Sr4CaSi2Sb (I4/mcm), neutral calcium-site vacancy / r²SCAN with the RPA's correction / calcium vacancy energy E_vac with the random-phase approximation (RPA) correction 0.99 eV